Crystal; Space group; Functional; ⟨d⟩ from the B site to its 6 NNs [angstrom]
CrTa4NbB6; P2/m; r2SCAN; 2.263